Calculated properties

| Crystal | Space group | Method | Mean atomic volume [Å^3/atom] |
|---|---|---|---|
| Cu₃V | Fm3̄m | GGA-PBEsol | 11.8 |